DFT results

formula; symmetry; case; method; remark; result
monoclinic gallium oxide; -; (Zn_{Ga}–Zn_{Ga}) defect complex, global-minimum configuration found for each charge state; DD-r²SCAN; "the supercell may bias an open shell's anisotropy; not checked against measurements"; "sensitivity of the defect formation energy to biaxial tensile strain in the (001) plane, charge state -1, electron chemical potential at the VBM -119 meV/%; strain derivative of the defect formation energy under uniaxial tension along [100], charge state -1, Fermi level at the VBM -54 meV/%"
α-alumina; #167; (Zr_{Al}–Mg_{Al}) defect complex, global-minimum configuration found for each charge state; DD-r²SCAN; "the supercell may bias an open shell's anisotropy; not checked against measurements"; "sensitivity of the defect formation energy to biaxial tensile strain in the (001) plane, charge state -1, electron chemical potential at the VBM -574 meV/%; strain derivative of the defect formation energy for uniaxial stress along [100] (tensile strain positive), charge state -1, E_F at the VBM, minimum over defect orientations -220 meV/%; max ∂E_form/∂ε for [100] uniaxial stress, tension positive, maximum taken over orientations, charge state q = -1, ε_F = VBM -189 meV/%"